DFT results

## reaction Hf(HN(CH$_{3}$)$_{2}$)(NH)* → Hf(NH)* + HN(CH$_{3}$)$_{2}$* on Hf/N-terminated HfN(100)
rev-vdW-DF2 results
remark: the program warned about an electronic state
Hf-N distance in the transition state (breaking bond): 2.72 Å
magnitude of the transition state's imaginary frequency (rigid slab): 112 cm-1
net Bader charge on the adsorbate in the transition state: -0.11 e
zero-point correction to the forward barrier: -0.03 eV